Task: estimate the optB86b-vdW result for a 2D sheet of α-SnO (P4/nmm) (1-layer-thick film).
Answer: electron affinity 2.5 eV
In the lab, SnO (P4/nmm) shows an electron affinity of 3.8 eV (printed film about 4 nm thick, UPS).

Task: estimate the DFT-PBE result for the (100) face of ordered Mg₀.₅Zn₀.₅F₂ (P4̄2₁m) (7.1 Å thick).
Answer: electron affinity 4.3 eV

Task: estimate the DFT (LDA) result for the (010) face of AlBN₂ (Cm) (6.7 Å thick).
Answer: electron affinity 3.2 eV

Q: What does WC give for the (100) face of rutile-type SiO₂ (4.2 Å thick)?
A: The electron affinity is 4.0 eV.
Experiment gives SiO2 (amorphous) an electron affinity of 0.9 eV (298 K).

Task: estimate the HSE06@PBE result for the (11-20) surface of Li2NbBiO6 (R-3) (7.8 Å film).
Answer: electron affinity 5.8 eV

Task: estimate the DFT-r2SCAN result for the (010) surface of monoclinic Li2ZrO3 (C2/c) (13.6 Å film).
Answer: electron affinity 2.2 eV

Q: What does DFT-PBEsol give for the (010) face of GeSi₂N₄ (P2₁/m) (7.4 Å thick)?
A: The electron affinity is 4.8 eV.

Task: estimate the DFT (LDA) result for a 2D sheet of GeSb₂Te₄ (R3m) (1-layer-thick film) (remark: doubtful).
Answer: electron affinity 3.7 eV

Task: estimate the DFT-r2SCAN result for the (11-20) surface of LuF3 (P-3m1) (7.7 Å film).
Answer: electron affinity 1.7 eV

Q: What does HSE06@PBE give for the (11-20) surface of Mg2AsI (R3m) (11.2 Å film)?
A: The electron affinity is 3.5 eV.

Task: estimate the DFT-r2SCAN result for the (101̄0) face of wurtzite InN (P6₃mc) (12.2 Å thick).
Answer: electron affinity 4.8 eV
In the lab, InN (P63mc) shows an electron affinity of 5.7 eV.

Task: estimate the AM05 result for the (100) face of Cs₅Sr₂Sb₃ (I4/mmm) (11.7 Å thick).
Answer: electron affinity 0.9 eV